Compound  Case  Method  Remark  net atomic charge on the attacked La (Bader) [e]  Atoms-in-molecules (AIM) net charge of the leaving oxygen [e]  q_Bader(Br of the molecule) [e]  net Bader charge on the transferring H [e]
LaAlO3 (amorphous)  reaction La-O + HBr → La-Br + H-O of one molecule with one La-O bond, typical La–O bond of 2.67 Å, with 7 O around the attacked La and 1 Al plus 3 La on the leaving O, at angles of 100°, 102° and 103° to the bond, after reaction  r2SCAN+rVV10  a learned potential made the glass; other bonds change too; the molecule falls apart with no barrier  2.13  -1.49  -0.74  0.63